DFT results

At the ωB97M-V//ωB97X-D3(BJ) level, a gas-phase intermediate on the protolysis route from W(OH)3Br2 + H2O to W(OH)4Br + HBr (doublet, whose only reacting bonds are the old H-O and the new W-O) (remark: not checked against measurements; strong spin-orbit coupling is left out) shows a relative enthalpy at 298 K (vs. separated reactants) of -15.2 kJ mol⁻¹.
At the ωB97M-V//ωB97X-D3(BJ) level, the reactant complex of the gas-phase ligand exchange Sn(C2H5)2(CH3)2 + Zn(C2H5)2 → Sn(C2H5)3(CH3) + Zn(C2H5)(CH3) (singlet) (remark: not checked against measurements) shows a relative enthalpy at 298 K (vs. separated reactants) of -16.5 kJ mol⁻¹.